Simulation summary

When amorphous SiO2/HfO2 with an oxide layer of Mo is calculated with DFT (r2SCAN) (remark: a learned potential made the glass), the energy per cation from its crystalline oxide is -0.066 eV.